Calculated properties

Si-Br bond scission by HF in the halogen-etched Si model cluster Si(SiH₃)₃-Br in water, microsolvated by 4 extra waters, 1 mol/L etchant, associative route by ωB97M-V/SMD//B3LYP-D4 (remark: this method missed its lab check; no saddle was found, so a constrained structure stands in for it) → Gibbs energy of the second transition state relative to the separated reactants (Si-Br breaks, 25 °C) -6.6 kJ/mol
aqueous oxidation of the Si-Si bond of SiH2-SiH2 in the ring SiH2(SiH2)5 (a cluster model of amorphous silicon) by peracetic acid, one-step oxidation, [etchant] = 1 M, 3 extra explicit H2O by ωB97M-V/SMD//B3LYP-D4 (remark: this method missed its lab check) → Gibbs energy of the reactant complex relative to the separated reactants (25 °C) 25.4 kJ/mol, Gibbs energy of the transition state relative to the separated reactants (2 Si-O bonds form, Si-Si breaks, O-O breaks and 4 H transfers, 25 °C) 117.4 kJ/mol, Gibbs energy of the product complex relative to the separated reactants (25 °C) -457.3 kJ/mol
H/Si(100)-(2×1) with H-Si-Si-H dimers, etch step (*Si)2(*SiH)SiH + CF3(g) → (*Si)2(*SiH)Si• + CHF3(g) (CF3• taking H), supercell cross-section 1.18 nm² by rev-vdW-DF2//r2SCAN+rVV10 (remark: r2SCAN+rVV10 missed its lab check on barriers; semilocal DFT tends to lower or remove radicals' barriers) → activation barrier (from the adsorbed state) -0.03 eV, transition-state energy (relative to the separated reactants) -0.18 eV, reverse barrier (from the adsorbed products) 1.20 eV, overall barrier (largest rise from any state to a later one, desorption included) 0.18 eV
cubic gallium arsenide, S(As)-V(Ga) complex, charge 0, C3v symmetry, local vibrational mode: the only one, 2-fold degenerate by DFT (r2SCAN) (remark: the ground state's spin is unsure; a nearby empty level may soften the modes too much; another spin is lower in r2SCAN; may lie within the host's longitudinal optical band) → harmonic wavenumber 298 cm-1, harmonic wavenumber (64-site cell, one k-point) 301 cm-1, harmonic wavenumber (³⁴S in place of ³²S at the defect's S) 291 cm-1
amorphous In-Zn oxide (In:Zn = 1:2), O atom (bonded to 1 In and 3 Zn; 3.30 Å from the defect) at interstitial H (charge -1; as a hydroxyl; nearest metals Zn at 2.2 Å, Zn at 2.2 Å, Zn at 2.6 Å, In at 2.7 Å and In at 2.9 Å) by DFT (r2SCAN) (remark: not checked against measurements; a learned potential made the glass; it may ionize in a larger cell; metals trap two of the electrons, and in HSE06 such forms are almost never as stable as charge +1; without the cell's charged background, about 0.2 eV higher per unit of positive charge; with the core hole its sign may differ) → initial-state O 1s binding-energy shift (relative to its element's mean in the defect-free film) 0.08 eV, initial-state O 1s binding-energy shift (relative to the same atom without the defect) 0.12 eV
rock-salt MgO supercell with 4 of its 16 Mg atoms replaced by Be, one quasi-random cell, (001) film clamped to the lattice of NbN, space group P1, pseudocubic axes a ≤ b, single domain at 0 K and fixed strain by r2SCAN+rVV10 with PBEsol's Born charges and ε∞ (remark: this method missed its lab check; the rock-salt cell is far from its ideal form; the film keeps a shear from its dopants' order; r2SCAN+rVV10 misses the rise in permittivity seen in real (Be,Mg)O films) → mean static permittivity 12.5, static permittivity normal to the film 7.88, static permittivity along a 8.50, static permittivity along c 7.88
amorphous Zr2Al2O7, reaction Zr-O + H2 → Zr-H + H-O of one molecule with one Zr-O bond, at one 2 Å bond picked for a low product, with the attacked Zr bonded to 6 O, and the leaving O to 3 Zr at angles of 103° and 126° to the bond by r2SCAN+rVV10 (remark: a learned potential made the glass; other bonds change too) → zero-point correction to the energy of the molecule beside the bond before it reacts (relative to the free gas and the empty glass) 0.20 eV
wurtzite GaN (P63mc), S on N's site next to interstitial H, net spin 1 μB at charge +1 and 0 μB at charge 0, in a metastable form at charge +1 by r2SCAN + one-dimensional multiphonon theory with HSE06 coupling (remark: one charge is never the lowest (negative U); the pair isn't bound at some charges; other routes probably dominate; such values missed their lab check badly, and real capture can be far faster) → direct multiphonon capture cross-section at 300 K (electron capture at charge +1) 2.7e-14 cm²
gas-phase dissociation AsMe2(OtBu) → AsMe2 + OtBu by ωB97M-V//ωB97X-D3(BJ) (remark: not checked against measurements) → bond dissociation energy at 0 K 3.11 eV
non-crystalline TiSi₂O₆, one Ne atom, at one cell's bottleneck, in a ring of 3 Ti, 4 Si and 7 O atoms, centred 2.22 Å from the nearest atom of the undisturbed glass, closest contact Ne to O 2.40 Å by r2SCAN on r2SCAN+rVV10 geometries (remark: not checked against measurements; a learned potential made the glass) → barrier to permeation (highest point of the easiest path through the glass, relative to the free gas) 0.51 eV
ferroelectric o-phase (Pca21) Hf₀.₅Zr₀.₅O₂ (001) layer between two grounded W (110) contacts, 8 cation planes thick, ordered alloy, bcc W strained to fit the film, abrupt single-domain model, polarization counted from cubic fluorite, with 1/2 O removed and 1/2 N added for each outermost cation at its top interface, at the top electrode by PBEsol on r2SCAN+rVV10 geometries (remark: the same calculation in r2SCAN+rVV10 missed its lab check; includes any change in the interface's bonding) → change in the electron barrier on polarization switching (pointing away from the electrode minus toward it) 0.30 eV
a 5-atom Rh cluster on α-cristobalite SiO2(101) with 4.9 NH2 per nm², lowest form found, unreacted with the surface by rev-vdW-DF2 (remark: the same calculation in r2SCAN+rVV10 missed its lab check; rests on an intact structure that is metastable against reacting with the surface; the surface is metastable, as it has a lower form) → energy to split into adsorbed clusters of 3 and 2 atoms 2.08 eV
lone Ag ad-atom on Pt(100) by RPBE (remark: the same calculation in r2SCAN+rVV10 missed its lab check on metal adatoms) → adsorption energy from the free atom (negative if bound) -2.466 eV
gaseous InCl2(OH), name: dichloro(hydroxo)indium by G0W0@ωB97X-D3(BJ)//ωB97X-D3(BJ) (remark: not checked against measurements) → binding energy of occupied level 8 (counted from the highest, with levels of like energy grouped) 16.8 eV, binding energy of occupied level 9 (counted from the highest, with levels of like energy grouped) 24.6 eV, binding energy of occupied level 10 (counted from the highest, with levels of like energy grouped) 26.2 eV, binding energy of occupied level 11 (counted from the highest, with levels of like energy grouped) 26.5 eV, binding energy of occupied level 12 (counted from the highest, with levels of like energy grouped) 30.8 eV
short-circuited Mo(110)/wurtzite Al₀.₆₇Sc₀.₃₃N(0001)/Mo(110) capacitor, 8 cation planes thick, ordered alloy with zigzag chains of the rarer cation, bcc Mo strained to fit the film, abrupt single-domain model, polarized from bottom to top, with one N vacancy in the layer of cation plane 3 from the bottom, one per 83 Å², neutral cell by PBEsol with a finer k-mesh on r2SCAN+rVV10 geometries (remark: not checked against measurements) → vacancy formation energy (relative to N2 at 0 K, uncorrected) 4.21 eV
m-hafnium oxide, Si(Hf)-Si(Hf) complex, charge -1, spin 1/2, about C1 symmetry, nucleus: O with 1 Si at 1.67 Å and 2 Hf at 2.12 to 2.19 Å, 1.67 Å from the atom with the most spin by hybrid DFT (HSE06) (remark: this charge is never the stable one) → net p spin on the atom (in its PAW sphere) 0.032 electrons
clean β-Si₃N₄(0001) slab, Si atom (in C6H14NSi; bonded to 2 H and N, and to N of the surface) of reacted SiH3(NiPr2) (split into C6H14NSi (on N and Si), H (on Si) and 2 × H (on N)), coverage 0.67 × 10¹⁴ cm⁻² by HSE06 ΔSCF on r2SCAN+rVV10 geometries (remark: its lab check passed, but had no case like this; the surface is metastable, as it has a lower form; other products may be lower) → core-level Si 2p3/2 binding energy (from the vacuum level of the adsorbate-free surface, calibrated to one measured line) 106.52 eV, core-level Si 2p3/2 binding-energy shift (relative to the substrate's own line) -0.29 eV
parallel bilayer of MoSi₂N₄ sliding from AbBcBbA BcCaCcB to AbBcBbA CaAbAaC stacking, under a normal load of 2 GPa, stacking sequence read from the bottom, uppercase = anion by rev-vdW-DF2 (remark: not checked against measurements) → lattice constant (fixed at the lone layer's) 2.903 Å, change in the electrostatic potential step (vacuum above minus below) -399.8 mV, switchable 2D polarization (half the magnitude of the change in the vertical dipole per area) 1.770 pC/m, peak interlayer shear stress 753 MPa, 2D elastic constant C11 of one layer 538.8 N/m, 2D elastic constant C12 of one layer 154.8 N/m
Hf₀.₅Zr₀.₅O₂:Lu (Pca2₁, 6.25% cation-site substitution, 1.56% of O sites vacant for charge balance), film orientation (001), biaxial strain 0%, one Hf₁₅Zr₁₅Lu₂O₆₃ SQS, switching path: uniform, via Pbcm, oxygen through the cation planes by DFT (r2SCAN) (remark: not checked against measurements) → switching barrier 165.7 meV per formula unit, energy of the reversed state relative to the start, with the dopants left in place 3.1 meV per formula unit, spontaneous polarization (half the charge switched along c) 67.7 μC/cm²
reaction Ru(acac)2(CO)2* → Ru(acac)(CO)2* + acac* on Al-terminated RuAl(100) precovered with 14.9 Al per nm², 1.61 nm² cell, acac: acetylacetonate by harmonic transition-state theory on rev-vdW-DF2 (remark: this method missed its lab check on clean surfaces' barriers; the layer is metastable; DFT didn't follow the whole path; may be too fast, as any rise to the separated fragments isn't counted) → log10 of the reaction probability per collision from the gas (300 °C) 0.0
diffusion of Nb along the (112̄1)[11̄00] symmetric tilt GB in hcp Ru by DFT-PBEsol (remark: the same calculation in r2SCAN missed its lab check) → activation energy including any defect formation (along [1-100]) 3.43 eV, activation energy including any defect formation (along [11-2-6]) 3.43 eV, activation energy in the easiest direction minus the bulk's -1.90 eV, activation energy in the easiest direction minus the bulk's, plus the segregation energy -2.26 eV
the reaction TiCpCl3(g) + 1/2 H2(g) + NH3(g) → TiN(s) + CpH(g) + 3 HCl(g) by r2SCAN+rVV10//rev-vdW-DF2 (remark: this method missed its lab check, putting depositions too far uphill) → electronic reaction energy 2.12 eV, reaction free energy with each gas at 1 bar (200 °C) 0.96 eV, reaction free energy with each gas at 1 bar (300 °C) 0.77 eV, reaction free energy with each gas at 1 bar (400 °C) 0.59 eV
SiO2 on Si0.75Ge0.25(001) strained to Si, Si atom (bonded to 4 Si at 2.34 to 2.62 Å; 2.1 Å from the defect's centre; 3.4 Å into the Si0.75Ge0.25 from the interface) at a Ge vacancy (charge -1; spin moment 1 μB; 2.1 Å into the Si0.75Ge0.25 from the interface) in a stack by PBEsol ΔSCF on HSE06 geometries (remark: atoms' shifts narrowly missed their lab check; one small model of the interface; the alloy is an ordered stand-in; the mean of any spin-split line; the frozen core made Si's shifts 12% too large in test molecules) → core-level Si 2p binding-energy shift (relative to the same atom without the defect) -0.77 eV
saddle point for the gas-phase WO₂Cl₂ + SiH₂Cl₂ → WH(O)₂Cl + SiHCl₃ ligand-exchange reaction, singlet reaction channel by ωB97X-D3(BJ) → W-Cl distance (breaking bond) 2.47 Å, W-Cl Mayer bond order (breaking bond) 0.56, Si-H distance (breaking bond) 1.62 Å, Si-H Mayer bond order (breaking bond) 0.52, W-H distance (forming bond) 1.82 Å, W-H Mayer bond order (forming bond) 0.39
amorphous ternary oxide containing gallium and zinc in a mole ratio of 1 to 2, O atom (bonded to 4 Zn; 2.96 Å from the defect) at an O vacancy (charge 0; the missing O was bonded to 1 Ga and 3 Zn; nearest metals Zn at 1.6 Å, Zn at 1.7 Å, Ga at 1.8 Å, Zn at 2.3 Å and Zn at 3.5 Å) by LAK on r2SCAN geometries (remark: such values missed their lab check; a learned potential made the glass) → quadrupole coupling C_Q of ¹⁷O -1.37 MHz
monoclinic gallium oxide, Be(Ga)-Zr(Ga) complex, lowest-energy structure taken separately for each charge by DD-r2SCAN (remark: the supercell may bias an open shell's anisotropy; not checked against measurements) → slope of the formation energy with tensile biaxial strain in the (001) plane (charge +1, Fermi level at the valence band top) -9 meV/%, slope of the formation energy with tensile strain under uniaxial stress along [100] (charge +1, Fermi level at the valence band top) 0 meV/%
amorphous In-Ga-Zn oxide (In:Ga:Zn = 2:1:3), Zn atom (bonded to 4 O; 2.31 Å from the defect) at an O vacancy holding two H (charge +2; as one H on metal and a hydroxyl; the missing O was bonded to 4 In; nearest metals In at 2.2 Å, In at 2.2 Å, In at 2.5 Å, Zn at 3.0 Å and In at 3.1 Å) by HSE06 on r2SCAN geometries (remark: such values missed their lab check; a learned potential made the glass; includes a lasting rearrangement of the glass) → quadrupole coupling C_Q of ⁶⁷Zn 24.2 MHz
reaction SiH₂I₂* → SiH₂I* + I* on Si-terminated tetragonal MoSi₂(112) precovered with 4.0 N(CH₃)₂ per nm², cell cross-section 1.24 nm^2 by harmonic transition-state theory on RPBE//rev-vdW-DF2 (remark: the barrier may be too high, as the path starts above the reactants' lowest state; the surface itself rearranges; the layer rearranges into a higher form than its reference, and a lower one may exist; DFT didn't follow the whole path; the reactant is unbound in this method, so this means little) → log10 of the forward rate constant in s⁻¹ (200 °C) -15.4, log10 of the forward rate constant in s⁻¹ (300 °C) -10.5, log10 of the forward rate constant in s⁻¹ (400 °C) -7.0
gas-phase silylation reaction Cu(acac)2 + SiH₂Cl₂ ⟶ Cu(SiHCl₂)(acac) + H(acac), Hacac: acetylacetone (enol), acac: acetylacetonate by ωB97M-V//ωB97X-D3(BJ) → Eckart tunneling factor at the highest transition state (100 °C) 3.4, Eckart tunneling factor at the highest transition state (200 °C) 2.1, Eckart tunneling factor at the highest transition state (300 °C) 1.7, Eckart tunneling factor at the highest transition state (400 °C) 1.4
hydroxylated hexagonal La₂O₃(0001) with a surface OH concentration of 10.0 × 10¹⁴ cm⁻², surface O atom (bonded to 2 H and 2 La; donating 2 H bonds to O; 0.3 Å above the adsorbate-free surface's top heavy atom) beside reacted acetic acid (split into C2H3O2 (on La) and H (on O)), coverage 0.83 × 10¹⁴ cm⁻² by r2SCAN on r2SCAN+rVV10 geometries (remark: one of several forms of this termination; the surface is metastable, as it has a lower form; other products may be lower; a little less sure, as it converged slowly) → Bader charge of O (with the core hole, counting its charge) -0.87 e
CuAu-I ordered InGaAs2 (P-4m2), Ru on Ga's site, net spin 0 μB at charge +1 and 1 μB at charge 0 by DD-r2SCAN + one-dimensional multiphonon theory with HSE06 coupling (remark: such values missed their lab check badly, and real capture can be far faster) → direct multiphonon capture cross-section at 300 K (hole capture at charge 0) 3.7e-16 cm²
amorphous ternary oxide containing gallium and zinc in a mole ratio of 1 to 5, O atom (bonded to 4 Zn; 3.17 Å from the defect) at an O vacancy (charge 0; the missing O was bonded to 1 Ga and 3 Zn; nearest metals Ga at 1.4 Å, Zn at 1.7 Å, Zn at 2.0 Å, Zn at 2.3 Å and Zn at 3.4 Å) by DFT (r2SCAN) (remark: not checked against measurements; a learned potential made the glass; with the core hole its sign may differ) → initial-state O 1s binding-energy shift (relative to its element's mean in the defect-free film) 0.17 eV, initial-state O 1s binding-energy shift (relative to the same atom without the defect) -0.19 eV